Computed values

| crystal | symmetry | system | functional | result |
|---|---|---|---|---|
| Al2 B4 N5 P1 | C222 | - | r²SCAN | ρ 3.291 g/cm^3; avg. NN distance r<sub>NN</sub> 1.709 angstrom; a-axis length 4.041 angstrom; unit-cell edge length b 12.27 angstrom; c 4.034 angstrom; N–neighbour distance averaged over the 2 closest atoms 1.676 angstrom |
| Nb1 S8 Sn2 W1 | Cm | - | PBE+D3(BJ) | atomic volume 20.4 Å³ per atom |
| Ti | - | (10-10)-cut slab, thickness ≈ 13 Å | WC | E<sub>vac</sub> − E<sub>F</sub> 3.02 eV |
| B11 TiAg | - | - | LDA | calculated E<sub>g</sub> 0.00 eV |
| rhombohedral BiAlO<sub>3</sub> | R3c | Hf atom occupying a Bi lattice site, 25% Hf doping | PBEsol | calculated maximum gap around the Fermi energy 2.937 eV; calculated HOMO-LUMO energy gap ΔE<sub>HL</sub> 0.000 eV |
| Mg3Cd4Hg2Zn3S12 | P31m | - | PBEsol | atomic volume 22.9 Å³ per atom |
| B2 PdAl | Pm-3m | (110) surface plane, film 10.9 angstroms in thickness | RPBE | γ<sub>surf</sub> 1.04 J m-2 |
| As1 Ga1 | P-3m1 | Si atom occupying a Ga lattice site, 1 in every 18 substituted | LDA | N(E) within ~0.4 eV of E<sub>F</sub> 0.469 states/eV per atom |
| Zn2SSe | P3m1 | (11-20) surface, 5.8 Å film | PBE+D3 | CBM depth below vacuum 3.44 eV |
| Mg1 S1 Se1 Zn1 | P3m1 | neutral interstitial H atom, 36-atom simulation cell | PBE | total spin magnetic moment of the cell 0.925 μ_B; largest on-site spin moment 0.182 μ_B |
| Cl3 Y1 | C2/m | 2D form, 1 monolayer | LDA | directionally averaged hole effective mass (harmonic mean) 1.510 m_e |
| Cu1 Ga1 S2 | Pmn2<sub>1</sub> | (100) surface plane, film 5.7 angstroms in thickness | r2SCAN+D3(BJ)-ATM | CBM depth below vacuum 4.34 eV |